DFT results

[PBEsol on HSE06 geometries] AlN, Li(Al), charge -1, spin 1/2, about C3v symmetry, nucleus: Al with 4 N at 1.85 to 1.91 Å, 4.92 Å from the atom with the most spin, mean of 3 alike: ²⁷Al quadrupolar coupling constant = -3.74 MHz, site spin magnetisation (Voronoi-cell integration) = 0.004 electrons
[r2SCAN on HSE06 geometries] corundum (Al2O3), Hf(Al)–Hf(Al) pair, charge 0, spin 1, about Ci symmetry, nucleus: Al with 6 O at 1.84 to 2.01 Å, 3.57 Å from the atom with the most spin, mean of 2 alike (remark: the ground state is unsure): ²⁷Al quadrupolar coupling constant = -4.63 MHz, site spin magnetisation (Voronoi-cell integration) = 0.003 electrons